Calculated properties

Li5AlTe4 (100) (space group P2_1/m) by DFT (r2SCAN) → γ_surf 0.2 J/m^2
HfTi3N (space group Pmn2_1) by DFT (r2SCAN) → E_f -0.8 eV/atom